## perovskite (CaTiO₃)_8 containing 2 substitutional Sn at Ti positions, one quasi-random cell, stress-free, space group P21, pseudocubic axes a ≤ b ≤ c
DFT (PBEsol) results
remark: not checked against measurements; includes local shifts around the defects
avg. Ti polar shift ∥ a: 0.007 Å
avg. Ti polar shift ∥ b: 0.000 Å
average c-axis polar displacement of titanium atoms: 0.000 Å
P_ionic from formal oxidation states: 0.3 μC/cm2

## TiO₂:Ga (anatase, 3 Ga_Ti and 1 Ga_int in 12 formula units), lowest arrangement found, stress-free, space group P1, the ideal anatase cell's axes a ≤ b
r²SCAN+rVV10 results
remark: not checked against measurements; includes local shifts around the defects
avg. Ti polar shift ∥ a: 0.004 Å
avg. Ti polar shift ∥ b: 0.019 Å
average c-axis polar displacement of titanium atoms: 0.016 Å
P_ionic from formal oxidation states: 9.0 μC/cm2

## Zr-substituted anatase TiO₂ (1 Zr on Ti sites per 8 formula units), (101) film at -2% biaxial strain, space group Cm, the ideal anatase cell's axes
DFT-LDA results
remark: not checked against measurements; includes local shifts around the defects
avg. Ti polar shift ∥ a: 0.023 Å
avg. Ti polar shift ∥ b: 0.000 Å
average c-axis polar displacement of titanium atoms: 0.001 Å
P_ionic from formal oxidation states: 1.6 μC/cm2

## Al/F co-substituted rutile TiO₂ (1 Ti-site Al and 1 O-site F per 8 f.u.), lowest arrangement found, (110) film clamped to the lattice of SnO2, space group P1, the ideal rutile cell's axes a ≤ b
DFT (PBEsol) results
remark: not checked against measurements; undoped rutile TiO2 comes out much too soft; includes local shifts around the defects
avg. Ti polar shift ∥ a: 0.068 Å
avg. Ti polar shift ∥ b: 0.029 Å
average c-axis polar displacement of titanium atoms: 0.087 Å